Crystal & System & Theory & Remark & Precursor-state adsorption energy before reaction (negative = bound) [eV] & Overall reaction energy, from separated reactants to separated products [eV] & Reaction energy from separated reactants to adsorbed products, before desorption [eV] & Energy required to desorb the gaseous product [eV] \\
\hline
chlorine-terminated Si(111) surface & reaction H(g) + Cl* → HCl(g) (abstraction by a radical) at a surface Si atom, cell cross-section 1.15 nm² parallel to the surface & rev-vdW-DF2//r2SCAN+rVV10 & not checked against measurements & -0.06 & -0.52 & -0.78 & 0.26 \\